With PBEsol, we obtain for a (001) slab of hafnium digermanide (HfGe2) [Cmcm] (9.4 Å thin film) (remark: doubtful) a density of states within about 0.2 eV of the Fermi level of 0.342 states/eV per atom. With PBEsol, we obtain for a (110) slab of iron monoboride (FeB) [I4_1/amd] (4.1 Å thin film) a density of states within about 0.2 eV of the Fermi level of 0.760 states/eV per atom, a spin polarisation near the Fermi level of -42.09 % and a largest spin moment on one atom of 1.572 μB. With PBE, we obtain for a (010) slab of Ga-Al compound Ga2Al3 [C2/m] (8.8 Å thin film) (remark: doubtful) a density of states within about 0.2 eV of the Fermi level of 0.528 states/eV per atom. Calculations on a (100) slab of hafnium titanium silicide HfTiSi2 [Pmn2_1] (7.4 Å thin film) with optB88-vdW yield a density of states within about 0.2 eV of the Fermi level of 0.623 states/eV per atom.